{"compound": "reaction cyclo[CH(SiH3)CHCHCHCH]* → cyclo[CH(SiH2)CHCHCHCH]* + H* on Si-terminated hexagonal MoSi2(10-11)", "method": "RPBE//rev-vdW-DF2", "remark": "not checked against measurements", "reaction energy with each species adsorbed separately [eV]": -0.50}
{"compound": "gaseous W(CO)2⁺", "system": "quartet, cation of: dicarbonyltungsten", "method": "B2GP-PLYP-D3(BJ)//ωB97X-D3(BJ)", "remark": "a ground state's spin is unsure", "Eel(S = 5/2) − Eel(S = 3/2) [eV]": 0.21}
{"compound": "surface-bound F atom on the Si-terminated CoSi2(111) slab", "system": "2.0 F atoms per nm², energetically preferred site", "method": "rev-vdW-DF2", "vibrational wavenumber of F in the frozen host (lowest of its three modes) [cm-1]": 62, "wavenumber ν̃ of the second highest of three localised fluorine vibrations in a static lattice [cm-1]": 77, "frozen-host frequency of the hardest of the three vibrational modes of the fluorine atom [cm-1]": 604}
{"compound": "gaseous Cu(CO)", "system": "name: carbonylcopper", "method": "r2SCAN-D4//ωB97X-D3(BJ)", "remark": "not checked against measurements; a ground state's spin is unsure", "adiabatic electron affinity (optimised anion fragmented but still loosely held together) [eV]": 0.43, "E(neutral) − E(anion) at the optimised anion geometry (weakly bound fragments) [eV]": 1.35}
{"compound": "amorphous-phase InGaZnO4", "system": "O atom (bonded to 1 Ga and 3 Zn; 2.96 Å from the defect) at an O vacancy holding one H (charge +1; as H on metal; the missing O was bonded to 2 In, 1 Ga and 1 Zn; nearest metals Ga at 1.7 Å, In at 2.4 Å, Zn at 2.6 Å, In at 2.8 Å and Zn at 3.2 Å)", "method": "LAK on r2SCAN geometries", "remark": "such values missed their lab check; a learned potential made the glass", "¹⁷O quadrupole coupling constant (C_Q) [MHz]": -3.84}
{"compound": "single Cd atom on freestanding pristine monolayer MoSe2 in the 1H phase", "system": "adsorbed state, 81-atom supercell of the sheet", "method": "HSE06+rVV10 on r2SCAN+rVV10 geometries", "ε_HOMO relative to E_vac on the atom's side [eV]": -5.60, "LUMO energy relative to the vacuum level on the atom's side [eV]": -3.86}
{"compound": "reaction RhHCl2* + H* → RhCl2* + H2* on the Rh(111) surface", "method": "optB88-vdW//rev-vdW-DF2", "remark": "the same calculation in rev-vdW-DF2 missed its lab check; only an estimate, as no saddle converged", "Ea relative to separately adsorbed reactants [eV]": 0.40}
{"compound": "tetragonal (P42/nmc) Hf0.5Zr0.5O2 with Al on 6.25% of the cation sites and compensating vacancies on 1.56% of the O sites", "system": "clamped to the polar phase's (111) plane at -3% biaxial strain, in its own lowest orientation, one quasi-random Hf15Zr15Al2O63 cell", "method": "HSE06 on r2SCAN+rVV10 geometries", "remark": "not checked against measurements; the tetragonal cell is distorted, and is tetragonal only on average", "calculated bandgap energy (counting any defect levels) [eV]": 5.67}
{"compound": "indium cluster containing 4 atoms, supported on tungsten(110)", "system": "most stable structure that is 3D or stands on the surface", "method": "r2SCAN+rVV10", "min. d(In–In), intracluster [Å]": 2.90, "shortest distance to a surface W atom [Å]": 2.76, "net Bader charge of the cluster [e]": 0.20, "total Hirshfeld spin moment of the cluster [μ_B]": 0.0, "E_adh, frozen free-cluster reference (positive = bound) [eV]": 8.40}
{"compound": "Lu/Ta co-substituted Pca2₁ HfO2 (Lu on 3.12% of cation sites, Ta on 3.12% of cation sites)", "system": "fully relaxed, one Hf30LuTaO64 special quasirandom structure (SQS), single-domain, x_1 along the long axis and x_3 along P, with P referenced to fluorite", "method": "r2SCAN+rVV10", "remark": "not checked against measurements", "elastic tensor component C11 [GPa]": 405, "elastic tensor component C22 [GPa]": 415, "elastic tensor component C33 [GPa]": 403, "elastic tensor component C23 [GPa]": 134, "elastic tensor component C13 [GPa]": 118, "elastic tensor component C12 [GPa]": 156}
{"compound": "monoclinic HfO2", "system": "F in an interstitial position, charge -1, atom: Hf with 7 O at 2.05 to 2.29 Å and 1 F at 2.14 Å, 2.1 Å from the defect", "method": "HSE06 ΔSCF on r2SCAN geometries", "remark": "such values missed their lab check, which had only other elements; the frozen core may make Hf's shifts 10 to 20% too large", "Hf 4f core-level shift relative to the perfect crystal [eV]": -0.19}
{"compound": "TiAl intermetallic", "space_group": "#123", "system": "unsupported (001) film with a thickness of 3.05 nm, made, 15 atomic layers thick, Al-terminated on both sides, indices refer to the four-atom unit cell", "method": "RPBE on rescaled r2SCAN geometries", "remark": "this method missed its lab check on elements' work functions", "work function [eV]": 4.01}
{"compound": "α-Al2O3", "space_group": "R-3c", "system": "C on Al's site, charge +1, atom: O with 1 C at 1.30 Å and 1 Al at 2.01 Å, 1.3 Å from the defect", "method": "PBEsol ΔSCF on r2SCAN geometries", "remark": "such values missed their lab check", "O 1s core-level shift relative to the perfect crystal [eV]": 2.70}
{"compound": "OH-terminated α-cristobalite SiO2(101) with 4.9 single Si-OH groups per nm²", "system": "band of the rock of CH3 bonded to N (the 3rd highest in wavenumber of 3 such; 2 modes per cell) at the reacting site after the step O-H* + Mo(NtBu)2(NMe2)2 → O-Mo(NtBu)2(NMe2)* + HNMe2, simulation cell of 1.6 nm²", "method": "PBEsol", "remark": "not checked against measurements; the product may have lower forms; rough, from few k-points", "in-plane infrared intensity Ix + Iy per cell [km/mol]": 16}
{"compound": "a-In-Ga-O (In:Ga = 3:1) containing an O_i defect", "system": "site relaxing to an O–O peroxide dimer in the 0 charge state, with neighbors Ga at 1.95 Å and In at 2.22 Å on one end, Ga at 1.93 Å and In at 2.33 Å on the other", "method": "HSE06 (relaxed in HSE06)", "remark": "a learned potential made the glass; not checked against measurements, and a related check on crystals missed; one site in one model", "effective two-electron correlation energy (U_eff) [eV]": -0.83}
{"compound": "cleavage of the Zn–O bond of the Zn(OH)(H2O)2–OSn(OH)3 cluster by HCl in aqueous solution (model of In, Ga, Zn or Sn oxide, e.g. IGZO or ITO)", "system": "explicit solvation by 3 extra waters, 1 molar etchant in preassociated form, bond from metal to entering group formed first", "method": "ωB97M-V/C-PCM//B3LYP-D4", "remark": "this method missed its lab check; the change with temperature is unreliable; the metal has fewer neighbors than in many solids, so may react far more easily than its film; the metal may hold too few waters; ωB97M-V's barriers on metals are below measured ones; forms with a further bridge, which can be much lower, were left out", "common logarithm of the transition-state theory (TST) rate per bond per second with 1 molar pre-associated etchant at 80 °C": 9.3}